When a free-standing (110) film of 10 cation layers cut from zinc blende (F-43m) AlN (indexing cell 4.4 × 4.4 × 4.4 Å, surface cell 2×2, HF coverage per face: 3 per 54 Å²) is calculated with r2SCAN on r2SCAN+rVV10 geometries (remark: not checked against measurements; sensitive to the arrangement of H), the abs. face-to-face vacuum-level offset is 0.00 eV. When layered hexagonal (held flat) ZnO with Li on 4.17% of the cation sites and Ga on 4.17% of the cation sites (stress-free, one quasi-random Zn44Li2Ga2O48 cell) is calculated with PBEsol (remark: not checked against measurements), the energy relative to the wurtzite-type (B4) structure is 109.5 meV per formula unit. We ran r2SCAN on r2SCAN+rVV10 geometries on the reaction Si-N + H2 → Si-H + H-N of one molecule with one Si-N bond in amorphous Si3N4 (at the bond with the lowest transition state found) (remark: barely checked against measurements; a learned potential made the glass; probably about 0.2 eV too low, to judge by coupled cluster on molecules) and found that its barrier height from the molecule's lowest-energy configuration adjacent to the bond is 0.64 eV. When an H atom (neighbours Zn at 1.54 Å (which has 3 O); nearest O at 2.44 and 2.61 Å) at an O vacancy holding one H (charge -1; as H on metal; the missing O was bonded to 2 In and 2 Zn; nearest metals In at 1.7 Å, Zn at 1.8 Å, In at 2.1 Å, Zn at 2.3 Å and Ga at 3.4 Å) in amorphous InGaZnO4 of low density (5.24 g/cm³) is calculated with HSE06 on r2SCAN geometries (remark: such values missed their lab check, which had only other elements; a learned potential made the glass; it may ionize in a larger cell; metals trap two of the electrons, and in HSE06 such forms are almost never as stable as charge +1), the C_Q (e²qQ/h) of ²H is 0.073 MHz and the asymmetry η_Q of the quadrupole coupling tensor is 0.04. We ran ωB97X-D3(BJ) on the reaction of BCl₃ with CH₃OH to form BCl₂OCH₃ and HCl in the gas phase and found that its entropy of reaction at 298 K and 1 bar is -8.4 J/(mol K) and its ΔZPE of reaction is -6.6 kJ/mol. When Si on Hf's site in HfSiO4 [I41/amd] (charge 0, Cs symmetry, local vibrational mode: the 2nd highest of 4, mostly of atoms other than the defect's Si, in a phonon gap) is calculated with r²SCAN (remark: the structure may be metastable in r2SCAN), the kinetic energy distribution (KED) fraction for the more strongly contributing of 2 O atoms located 1.79 Å from the defect Si is 0.34, the KE(O)/KE(mode) for O at 1.79 Å from defect Si (lower ratio of 2 such atoms) is 0.32 and the fractional contribution to the mode kinetic energy from a Si atom in the neighbourhood of the defect is 0.14. When gaseous HfF4(thf) (name: tetrafluoro(tetrahydrofuran)hafnium) is calculated with binary-encounter-Bethe (BEB) theory on Hartree-Fock orbitals with an ωB97M-V threshold (remark: not checked against measurements; Hartree-Fock's electronic state may differ from DFT's), the maximum total EI cross section is 16.9 Å² and the E(σ_max) for electron-impact ionization is 101 eV. When the reaction Ga(CH3)* + F* + Al(CH3)3(g) → Ga(CH3)2* + AlF(CH3)2(g) at a top Ga atom (originally bonded to 5 F) on amorphous GaF3 (1.39 nm² cell) is calculated with r2SCAN+rVV10 (remark: not checked against measurements; a state may be metastable; one site of one small amorphous model), the reaction energy for uptake of the ligand is -0.24 eV.